Computed values

formula & symmetry & system & functional & result \\
\hline
TaMoSSe3 & P3m1 & - & rVV10 & density of states N(E) averaged over approximately E_F ± 0.2 eV 0.484 states/eV per atom; isotropic shear modulus μ (Hill approximation) 26.51 GPa; isotropic Young's modulus in the Voigt–Reuss–Hill (VRH) scheme 67.63 GPa; second-order elastic constant C11 160.8 GPa; second-order elastic constant C12 47.52 GPa; second-order elastic constant C13 12.71 GPa \\
TaTi3N & Pm-3m & - & SCAN & density of states N(E) averaged over approximately E_F ± 0.2 eV 0.532 states/eV per atom \\
AgRu2 & P-6m2 & - & PBEsol+SOC & density of states N(E) averaged over approximately E_F ± 0.2 eV 0.816 states/eV per atom; maximum local spin moment 0.643 Bohr magnetons; maximum absolute m_orb over all atomic sites 0.019 Bohr magnetons \\
Ga & Cmcm & - & mTASK & density of states N(E) averaged over approximately E_F ± 0.2 eV 0.289 states/eV per atom; ⟨v_F⟩ 16.33 10⁵ m/s \\
LaCu2Ga & R-3m & - & DFT-PBEsol & density of states N(E) averaged over approximately E_F ± 0.2 eV 0.709 states/eV per atom; ⟨v_F⟩ 4.056 10⁵ m/s; isotropic shear modulus μ (Hill approximation) 30.72 GPa; isotropic Young's modulus in the Voigt–Reuss–Hill (VRH) scheme 81.97 GPa; second-order elastic constant C11 154.2 GPa; second-order elastic constant C12 61.63 GPa \\
MgSc2Al & Fm-3m & - & hybrid DFT (HSE06) & density of states N(E) averaged over approximately E_F ± 0.2 eV 0.448 states/eV per atom; ⟨v_F⟩ 4.626 10⁵ m/s \\
CuPt2W & P4/mmm & (100) plane strained biaxially by -1.5% & DFT-PBEsol & density of states N(E) averaged over approximately E_F ± 0.2 eV 0.445 states/eV per atom; ⟨v_F⟩ 5.491 10⁵ m/s; ΔE vs. the undeformed cell 9.286 meV atom⁻¹; average in-plane stress (tensile positive) -7.243 GPa \\
ScGe2 & Cmcm & (001)-plane biaxial strain: +2%, cell clamped out of plane & LDA (VWN) & density of states N(E) averaged over approximately E_F ± 0.2 eV 0.450 states/eV per atom \\